First-principles data

Q: What does HSE06 give for Cl interstitial defect in a low-density amorphous InGaZnO4 network (5.24 g cm⁻³) (site where it relaxes to chloride at q = -1, with Cl–Zn bonds of 2.31 and 2.53 Å, Fermi level at the CBM, referenced to ½Cl2) (remark: a learned potential made the glass; not checked against measurements; one site in one model)?
A: The E_f (q = -1) is -1.82 eV.

Task: estimate the r2SCAN+rVV10//rev-vdW-DF2 result for Ru(C2H5)(CO)_ads on ruthenium (10-11) (remark: the same calculation in rev-vdW-DF2 missed its lab check).
Answer: formation energy (reference phases: Ru(s), CH4(g), H2O(g), H2(g)) 2.22 eV

Q: What does RPBE//rev-vdW-DF2 give for HCO* on Br-precovered Mo(110), 5.3 Br nm⁻² (in-plane cell area 1.12 nm²) (remark: the same calculation in rev-vdW-DF2 missed its lab check on clean surfaces; the layer rearranges into a higher form than its reference, and a lower one may exist)?
A: The formation energy w.r.t. CH4(g) + H2O(g) + H2(g) is 1.55 eV and the ΔE_ads relative to the clean surface (positive = weaker adsorption) is 0.60 eV.